Calculated properties

one-shot HSE06 on r2SCAN+rVV10 orbitals and geometries gives a free-standing (001) film of 8 cation layers cut from antipolar orthorhombic (Pbca) HfO2 (indexed on a 10.0 × 5.2 × 5.0 Å cell, bare) (remark: not checked against measurements) an E_surf (mean of both faces) of 1.75 J m⁻², a total energy relative to the bulk m-phase (P21/c) of 412.6 meV per cation and an energy of the uncleaved crystal above the bulk monoclinic phase (space group P21/c) of 56.9 meV per cation. HSE06 on r2SCAN+rVV10 geometries predicts that an antipolar Pbca ZrO2 (100) slab in vacuum (6 cation layers) (indexed on a 10.1 × 5.3 × 5.1 Å cell, with 2 × (O replaced by 2 F) on each face per 27 Å² cell) (remark: not checked against measurements) has an E_surf (mean of both faces, relative to the crystal and free HF and H2O at 0 K) of -1.04 J m⁻², a relative energy (references: monoclinic P21/c bulk, free HF and free H2O, 0 K) of -233.4 meV per cation, an energy of the uncleaved crystal above the bulk monoclinic phase (space group P21/c) of 55.1 meV per cation, a reaction energy relative to the bare film per O replaced by 2 F, consuming HF and releasing H2O (negative if favorable) of -2.328 eV, an absolute electrostatic potential energy difference between the vacuum regions on either side of the slab of 0.00 eV and an ionisation potential shift relative to the clean slab (measured from the bulk valence band maximum, averaged over the two faces) of 0.33 eV. one-shot HSE06 on r2SCAN+rVV10 orbitals and geometries predicts that a free-standing (001) film of 6 cation layers cut from monoclinic (P21/c) Hf0.5Zr0.5O2 (Hf and Zr in alternate planes, 2×1 cell, bare) (remark: not checked against measurements) has an E_surf (mean of both faces) of 1.53 J m⁻², a total energy relative to the bulk m-phase (P21/c) of 423.4 meV per cation and an energy of the uncleaved crystal above the bulk monoclinic phase (space group P21/c) of 0.1 meV per cation. r2SCAN+rVV10 gives an unsupported ultrathin film of rutile-phase TiO2 (P42/mnm) consisting of 10 cation planes parallel to (001) (in-plane lattice relaxed, with areas as cut, bare) (remark: not checked against measurements) an E_surf (mean of both faces) of 1.67 J m⁻² and an absolute electrostatic potential energy difference between the vacuum regions on either side of the slab of 0.00 eV. rev-vdW-DF2 predicts that a (100) slab of Mo5Si3 (space group I4/mcm) (outer planes as cut: Mo2Si2/Mo2/Si2/Mo2 at depths of 0.0/0.7/1.6/2.2 Å, axes: 9.7 × 9.7 × 4.9 Å) (remark: not checked against measurements) has an E_surf (at mid-range chemical potentials) of 3.17 J m⁻², an E_surf (Si-poor limit) of 3.18 J m⁻² and an E_surf (Si-rich limit) of 3.16 J m⁻². RPBE//rev-vdW-DF2 gives a (021) slab of ZrSi2 (space group Cmcm) (outer planes as cut: Si/Si/Zr/Zr at depths of 0.0/0.4/1.0/1.3 Å, axes: 3.7 × 14.8 × 3.7 Å) (remark: not checked against measurements) an E_surf of 1.25 J m⁻².